Calculated properties

rhombohedral Y8As4PSe3 in R-3m, neutral vacancy on the As sublattice (site 2 of 2), 32-atom simulation cell, with respect to the elemental phases / r2SCAN+SOC (remark: doubtful: it includes the strain energy of another functional's geometry) / formation energy 4.37 eV
tetragonal CrPtPd6 in P4/mmm, Ga on the Pt site, 1 in every 4 substituted / DFT-HSE06 / substitution energy -2.35 eV
monoclinic CdZn3Te4 in Cm, (010) facet, thickness t = 8.7 Å / DFT-HSE06 / theoretical band gap 2.53 eV
CsPtF6, (11-20) film, about 8 Å thick (on the ordered crystal's own axes), with Cl for the outermost F / DFT-PBEsol / work function 6.97 eV
monoclinic Ba6Sr2Mg in Cm / DFT-r2SCAN / theoretical band gap 0.00 eV
tetragonal YCuOSe in P4/nmm, (100) facet, thickness t = 7.7 Å / mBEEF / ionization potential 3.83 eV
tetragonal Sc12TiIn3 in P4/mmm, Al on the In site (site 1 of 2), 1 in every 6 substituted / vdW-DF3-opt2 (remark: doubtful: it includes the strain energy of another functional's geometry) / substitution energy 0.09 eV
FeTa2S6 in C2/m, sheet, 2 layers / SCAN+rVV10 / theoretical band gap 0.00 eV